tetragonal CaMn₂F₆ (P4₂/mnm); r2SCAN+U; mean net atomic charge of Ca from Bader analysis 1.69 e; mean net atomic charge of Mn from Bader analysis 1.66 e; mean net atomic charge of F from Bader analysis -0.83 e
rhombohedral SrCu₄P₂ (R-3m); r²SCAN; mean net atomic charge of Sr from Bader analysis 1.39 e; mean net atomic charge of Cu from Bader analysis 0.16 e; mean net atomic charge of P from Bader analysis -1.02 e
monoclinic ScMg₅ (C2/m); r²SCAN; mean net atomic charge of Sc from Bader analysis 0.84 e; mean net atomic charge of Mg from Bader analysis -0.17 e
Sc2Hf2Sn2N (I4/mmm); r²SCAN; mean net atomic charge of Sc from Bader analysis 1.50 e; mean net atomic charge of Hf from Bader analysis 1.27 e; mean net atomic charge of Sn from Bader analysis -1.76 e; mean net atomic charge of N from Bader analysis -2.02 e
rhombohedral NiIr₃B₃ (R-3); r²SCAN; mean net atomic charge of Ni from Bader analysis 0.28 e; mean net atomic charge of Ir from Bader analysis -0.32 e; mean net atomic charge of B from Bader analysis 0.23 e
SnSi2Te6 (C2/c); r2SCAN+rVV10; mean net atomic charge of Sn from Bader analysis 0.71 e; mean net atomic charge of Si from Bader analysis 0.75 e; mean net atomic charge of Te from Bader analysis -0.37 e
tetragonal SrCaLa₂Co (P4/mmm); r²SCAN; mean net atomic charge of Sr from Bader analysis 1.08 e; mean net atomic charge of Ca from Bader analysis 0.05 e; mean net atomic charge of La from Bader analysis 0.33 e; mean net atomic charge of Co from Bader analysis -1.79 e
Na3Li3CdCl8 (R-3m); r²SCAN; mean net atomic charge of Na from Bader analysis 0.88 e; mean net atomic charge of Li from Bader analysis 0.92 e; mean net atomic charge of Cd from Bader analysis 1.20 e; mean net atomic charge of Cl from Bader analysis -0.82 e
hexagonal Sr₂Ag₃Sn₆ (P-62m); r²SCAN; mean net atomic charge of Sr from Bader analysis 1.41 e; mean net atomic charge of Ag from Bader analysis -0.62 e; mean net atomic charge of Sn from Bader analysis -0.16 e
Li4Er3TmS8 (R-3m); r²SCAN; mean net atomic charge of Li from Bader analysis 0.91 e; mean net atomic charge of Er from Bader analysis 1.96 e; mean net atomic charge of Tm from Bader analysis 1.97 e; mean net atomic charge of S from Bader analysis -1.44 e
hexagonal NdZnTl (P6₃/mmc); r²SCAN; mean net atomic charge of Nd from Bader analysis 1.43 e; mean net atomic charge of Zn from Bader analysis -0.27 e; mean net atomic charge of Tl from Bader analysis -1.16 e
YFe2B2C (I4/mmm); r²SCAN; mean net atomic charge of Y from Bader analysis 1.86 e; mean net atomic charge of Fe from Bader analysis 0.21 e; mean net atomic charge of B from Bader analysis 0.17 e; mean net atomic charge of C from Bader analysis -2.62 e
Sr6Ag5 (Immm); r²SCAN; mean net atomic charge of Sr from Bader analysis 1.24 e; mean net atomic charge of Ag from Bader analysis -1.49 e
orthorhombic CoRhSi (Cmcm); r²SCAN; mean net atomic charge of Co from Bader analysis 0.05 e; mean net atomic charge of Rh from Bader analysis -0.62 e; mean net atomic charge of Si from Bader analysis 0.57 e
monoclinic CsTl₂RhF₆ (P2₁/c); r²SCAN; mean net atomic charge of Cs from Bader analysis 0.91 e; mean net atomic charge of Tl from Bader analysis 0.87 e; mean net atomic charge of Rh from Bader analysis 1.65 e; mean net atomic charge of F from Bader analysis -0.72 e
tetragonal FeRh₄ZnAl₂ (P4/mmm); r²SCAN; mean net atomic charge of Fe from Bader analysis 0.75 e; mean net atomic charge of Rh from Bader analysis -1.30 e; mean net atomic charge of Zn from Bader analysis 0.46 e; mean net atomic charge of Al from Bader analysis 2.00 e
trigonal Bi₈Se₇ (P-3m1); r2SCAN+rVV10; mean net atomic charge of Bi from Bader analysis 0.67 e; mean net atomic charge of Se from Bader analysis -0.76 e
orthorhombic Ba₂SiN₂ (Cmce); r²SCAN; mean net atomic charge of Ba from Bader analysis 1.38 e; mean net atomic charge of Si from Bader analysis 1.42 e; mean net atomic charge of N from Bader analysis -2.09 e
tetragonal AlCrGeO₆ (P4₂nm); r2SCAN+U; mean net atomic charge of Al from Bader analysis 2.60 e; mean net atomic charge of Cr from Bader analysis 2.23 e; mean net atomic charge of Ge from Bader analysis 2.58 e; mean net atomic charge of O from Bader analysis -1.23 e
Ta2Nb5Co6 (R-3m); r²SCAN; mean net atomic charge of Ta from Bader analysis 0.68 e; mean net atomic charge of Nb from Bader analysis 0.64 e; mean net atomic charge of Co from Bader analysis -0.76 e
Y2RuPt3Al4 (P-4m2); r²SCAN; mean net atomic charge of Y from Bader analysis 1.83 e; mean net atomic charge of Ru from Bader analysis -1.85 e; mean net atomic charge of Pt from Bader analysis -3.11 e; mean net atomic charge of Al from Bader analysis 1.88 e
monoclinic CaLa₄Ir (P2₁/m); r²SCAN; mean net atomic charge of Ca from Bader analysis 0.76 e; mean net atomic charge of La from Bader analysis 0.37 e; mean net atomic charge of Ir from Bader analysis -2.25 e
trigonal NaLiTcF₆ (P-31c); r²SCAN; mean net atomic charge of Na from Bader analysis 0.92 e; mean net atomic charge of Li from Bader analysis 0.92 e; mean net atomic charge of Tc from Bader analysis 2.41 e; mean net atomic charge of F from Bader analysis -0.71 e
monoclinic Zn₄O(AsO₄)₂ (P2₁/c); r²SCAN; mean net atomic charge of Zn from Bader analysis 1.39 e; mean net atomic charge of As from Bader analysis 2.84 e; mean net atomic charge of O from Bader analysis -1.25 e
hexagonal BaCaPd₄Sn₂ (P-6m2); r²SCAN; mean net atomic charge of Ba from Bader analysis 1.28 e; mean net atomic charge of Ca from Bader analysis 1.43 e; mean net atomic charge of Pd from Bader analysis -0.76 e; mean net atomic charge of Sn from Bader analysis 0.15 e
tetragonal SrPt₂GaSi (P4/nmm); r²SCAN; mean net atomic charge of Sr from Bader analysis 1.42 e; mean net atomic charge of Pt from Bader analysis -1.39 e; mean net atomic charge of Ga from Bader analysis 0.43 e; mean net atomic charge of Si from Bader analysis 0.93 e
monoclinic Fr₆Cl₅ (C2/m); r2SCAN+rVV10; mean net atomic charge of Fr from Bader analysis 0.78 e; mean net atomic charge of Cl from Bader analysis -0.88 e
hexagonal Ti₆IrBi₂ (P-62m); r²SCAN; mean net atomic charge of Ti from Bader analysis 1.07 e; mean net atomic charge of Ir from Bader analysis -2.97 e; mean net atomic charge of Bi from Bader analysis -1.71 e
Cs2TiI5 (I4mm); r2SCAN+U+rVV10; mean net atomic charge of Cs from Bader analysis 0.84 e; mean net atomic charge of Ti from Bader analysis 1.61 e; mean net atomic charge of I from Bader analysis -0.66 e
ScMg4Au5 (P4/mmm); r²SCAN; mean net atomic charge of Sc from Bader analysis 1.66 e; mean net atomic charge of Mg from Bader analysis 1.62 e; mean net atomic charge of Au from Bader analysis -1.62 e
monoclinic La₄CoTe (C2/c); r²SCAN; mean net atomic charge of La from Bader analysis 0.78 e; mean net atomic charge of Co from Bader analysis -1.59 e; mean net atomic charge of Te from Bader analysis -1.51 e
monoclinic Rb₂Pb₂Te₂S (C2/m); r2SCAN+rVV10; mean net atomic charge of Rb from Bader analysis 0.80 e; mean net atomic charge of Pb from Bader analysis 0.72 e; mean net atomic charge of Te from Bader analysis -0.92 e; mean net atomic charge of S from Bader analysis -1.20 e